Computed values

Calculations on an Ir atom occupying a Co lattice site (next to 9 Co and 3 Mo) in MoRu6Co3 [P3m1] (16.7% Ir) with PBEsol yield a density of electronic states g(E) within roughly 0.4 eV on either side of the Fermi level of 0.990 states/eV per atom, a spin polarisation in the vicinity of the Fermi level of -7.29 %, a net μ_spin per cell of 6.278 Bohr magnetons and a largest local magnetic moment (spin contribution) of 1.438 Bohr magnetons. Calculations on a W atom occupying a Hf lattice site in HfTe3 [P21/m] (1 in 8) with r²SCAN yield a density of electronic states g(E) within roughly 0.4 eV on either side of the Fermi level of 0.281 states/eV per atom.